Computed values

* C15H10N2O in P-1: r²SCAN+rVV10 calculated band gap 3.10 eV
* Co2PdPtGe2 in P4mm, No. 99: r²SCAN states at Fermi level with spin-orbit coupling 0.28 per eV per atom
* Ca2NiPdN in P4/mmm, No. 123: r²SCAN mean Bader charge (Ca) 1.39 e, mean Bader charge (Ni) 0.09 e, mean Bader charge (Pd) -1.36 e, mean Bader charge (N) -1.50 e
* C14H28MnN6O4S2 in P-1, No. 2: r²SCAN+rVV10 electron density of states mass 4.6 m_e, effective density of conduction states at 300 K 2.4e+20 per cm³, distance to the next conduction band of its spin 0.00 eV, distance to the conduction bottom of the other spin 0.11 eV, hole density of states mass 13 m_e, effective density of valence states at 300 K 1.1e+21 per cm³
* Au2Zn2Sb in I4/mmm, No. 139: r²SCAN states at the Fermi level per eV per atom of its element (Au 5d) 0.087, states at the Fermi level per eV per atom of its element (Zn 3d) 0.006, states at the Fermi level per eV per atom of its element (Sb 5s) 0.021, states at the Fermi level per eV per atom of its element (Sb 5p) 0.84
* TiBi in P6_3/mmc, No. 194: r²SCAN field gradient Vzz (Ti) -5.15 ×10²¹ V/m², field gradient's asymmetry (Ti) 0.01, quadrupole coupling size (Ti) 30.7 MHz, highest NQR line (Ti) 6.59 MHz, field gradient Vzz (Bi) 7.06 ×10²¹ V/m², field gradient's asymmetry (Bi) 0.51
* MgHfPd3 in Cm, No. 8: r²SCAN states at the Fermi level 0.49 per eV per atom
* Tl3Cu2O4 in C2/c: r²SCAN mean electron effective mass 1.70 electron masses
* Hf4In5Al in P4/m, No. 83: r²SCAN colour CIELAB (L*) 76, colour CIELAB (a*) 1, colour CIELAB (b*) -1, colour CIELAB (C*) 2
* Rb3Ac2PuS6 in C2/m: r²SCAN+rVV10 sizes of spin moments (with spin-orbit coupling, Pu) 4.60 μB
* Zr11VO24 in P1, No. 1: r²SCAN+U shifted to the HSE06 gap refractive index at long wavelengths 2.09, electronic permittivity 4.38, refractive index at 589 nm 2.13, birefringence at long wavelengths 0.062, birefringence at 589 nm 0.067, Abbe number 40
* RbCuCl3 in C2/c, No. 15: r²SCAN+rVV10 distance to the next valence band of its spin 0.00 eV
* C28H40O2 in P-1: r²SCAN+rVV10 elastic constant (C24) -0.9 GPa, elastic constant (C25) 0.7 GPa, elastic constant (C26) 8.7 GPa, elastic constant (C34) -0.7 GPa, elastic constant (C35) -3.5 GPa, elastic constant (C36) -2.0 GPa
* Ce2PrTbN4 in P2/m, No. 10: r²SCAN nearest neighbours (Ce–N) 2.48 Å, nearest neighbours (Tb–N) 2.52 Å, nearest neighbours (Pr–N) 2.59 Å
* C15H10MnO7 in C2/c: r²SCAN+rVV10 mean Bader charge (Mn) 1.62 e, mean Bader charge (H) 0.32 e, mean Bader charge (C) 0.27 e, mean Bader charge (O) -1.27 e
* Bi2RuO6 in P42/mnm: HSE calculated band gap 0.00 eV